With GGA-PBEsol, we obtain for a neutral vacant Si site (Va_Si) (next to 4 C) in GeSi3C3Sn in P3m1 (calculated in a cell of 32 atoms) a density of states within about 0.4 eV of the Fermi level of 0.168 states/eV per atom.